When the first intermediate in the aqueous cleavage of the Ta-O bond of TaO(OH)2-OTaO(OH)2 (a cluster model of Ta2O5) by acetic acid (3 further explicit waters, etchant at 1 mol/L, a path on which the metal first binds the new group; at this point: with the bond whole and a new group other than water on the metal) is calculated with ωB97M-V/SMD//B3LYP-D4, the Ta-O Wiberg bond order (bond to the leaving group) is 0.68, the intrinsic atomic orbital charge on the central Ta is 1.99 e and the intrinsic atomic orbital charge on the leaving O is -0.81 e.
When the TS2 structure for aqueous-phase Ta–O scission of TaO(OH)2-OTaO(OH)2 (a molecular model of Ta2O5) by the H2PO4⁻ anion (3 further explicit waters, etchant at 1 mol/L, a path on which the metal first binds the new group; at this point: H transfer) is calculated with ωB97M-V/SMD//B3LYP-D4, the Ta-O Wiberg bond order (bond to the leaving group) is 0.48, the intrinsic atomic orbital charge on the central Ta is 1.90 e and the intrinsic atomic orbital charge on the leaving O is -0.85 e.
When the transition state in the aqueous cleavage of the Ta-O bond of TaO(OH)2-OTaO(OH)2 (a cluster model of Ta2O5) by water (helped by NH3) (3 further explicit waters, etchant at 1 mol/L, hydrolysis; at this point: Ta-O breaks) is calculated with ωB97M-V/SMD//B3LYP-D4, the Ta-O Wiberg bond order (bond to the leaving group) is 0.03, the intrinsic atomic orbital charge on the central Ta is 1.93 e and the intrinsic atomic orbital charge on the leaving O is -0.85 e.
When the intermediate (INT) along the aqueous-phase pathway for Ta–O bond breaking by F⁻ in the TaO(OH)2-OTaO(OH)2 cluster model of Ta2O5 (3 further explicit waters, etchant at 1 mol/L, a path on which the metal first binds the new group; at this point: with the bond whole and a new group other than water on the metal) is calculated with ωB97M-V/SMD//B3LYP-D4, the Ta-O Wiberg bond order (bond to the leaving group) is 0.95, the intrinsic atomic orbital charge on the central Ta is 2.01 e, the intrinsic atomic orbital charge on the leaving O is -0.83 e and the Ta-F Wiberg bond order (new bond) is 0.59.
When the first intermediate in the aqueous cleavage of the Ta-O bond of TaO(OH)2-OTaO(OH)2 (a cluster model of Ta2O5) by HF2⁻ with NH4⁺ (3 further explicit waters, etchant at 1 mol/L, its parts already together, a path on which the metal first binds the new group; at this point: with the bond whole and a new group other than water on the metal) is calculated with ωB97M-V/SMD//B3LYP-D4, the Ta-O Wiberg bond order (bond to the leaving group) is 1.02, the intrinsic atomic orbital charge on the central Ta is 2.08 e, the intrinsic atomic orbital charge on the leaving O is -0.80 e and the Ta-F Wiberg bond order (new bond) is 0.61.
When the second transition state in the aqueous cleavage of the Ta-O bond of TaO(OH)2-OTaO(OH)2 (a cluster model of Ta2O5) by NH2OH (by its O) (3 further explicit waters, etchant at 1 mol/L, a path on which the metal first binds the new group; at this point: H transfer) is calculated with ωB97M-V/SMD//B3LYP-D4, the Ta-O Wiberg bond order (bond to the leaving group) is 0.62, the intrinsic atomic orbital charge on the central Ta is 1.99 e and the intrinsic atomic orbital charge on the leaving O is -0.82 e.
We ran ωB97M-V/SMD//B3LYP-D4 on the fourth transition state in the aqueous cleavage of the Ta-O bond of TaO(OH)2-OTaO(OH)2 (a cluster model of Ta2O5) by H2SO4 (3 further explicit waters, etchant at 1 mol/L, its parts already together, a path on which the metal first binds the new group; at this point: Ta-O breaks) and found that its Ta-O Wiberg bond order (bond to the leaving group) is 0.04, its intrinsic atomic orbital charge on the central Ta is 2.05 e and its intrinsic atomic orbital charge on the leaving O is -0.70 e.
We ran ωB97M-V/SMD//B3LYP-D4 on the second transition state in the aqueous cleavage of the Ta-O bond of TaO(OH)2-OTaO(OH)2 (a cluster model of Ta2O5) by two HF (3 further explicit waters, etchant at 1 mol/L, its parts already together, a path on which the metal first binds the new group; at this point: Ta-F forms) and found that its Ta-O Wiberg bond order (bond to the leaving group) is 0.70, its intrinsic atomic orbital charge on the central Ta is 1.98 e, its intrinsic atomic orbital charge on the leaving O is -0.81 e and its Ta-F Wiberg bond order (forming bond) is 0.04.
When the transition state in the aqueous cleavage of the Ta-O bond of TaO(OH)2-OTaO(OH)2 (a cluster model of Ta2O5) by acid hydrolysis with H3O⁺ (no further explicit waters, etchant at 1 mol/L, hydrolysis; at this point: Ta-O breaks) is calculated with ωB97M-V/SMD//B3LYP-D4, the Ta-O Wiberg bond order (bond to the leaving group) is 0.07, the intrinsic atomic orbital charge on the central Ta is 2.13 e and the intrinsic atomic orbital charge on the leaving O is -0.78 e.
When the first transition state in the aqueous cleavage of the Ta-O bond of TaO(OH)2-OTaO(OH)2 (a cluster model of Ta2O5) by HF2⁻ with NH4⁺ (3 further explicit waters, etchant at 1 mol/L, its parts already together, a path on which the metal first binds the new group; at this point: Ta-F forms) is calculated with ωB97M-V/SMD//B3LYP-D4, the Ta-O Wiberg bond order (bond to the leaving group) is 0.91, the intrinsic atomic orbital charge on the central Ta is 1.98 e, the intrinsic atomic orbital charge on the leaving O is -0.82 e and the Ta-F Wiberg bond order (forming bond) is 0.06.